{"compound": "tetragonal BaNi2P4", "system": "r2SCAN-relaxed structure", "method": "PBEsol + Boltzmann transport with a constant mean free path", "remark": "not checked against measurements", "transverse orbital magnetoresistance Δρ/ρ at Bλ = 100 T nm (averaged over three axes) [%]": 2.5, "transverse orbital magnetoresistance Δρ/ρ at Bλ = 1000 T nm (averaged over three axes) [%]": 63, "orbital contribution to the longitudinal magnetoresistance at Bλ = 100 T nm, averaged over x, y and z [%]": 0.98, "orbital contribution to the longitudinal magnetoresistance at Bλ = 1000 T nm, averaged over x, y and z [%]": 15}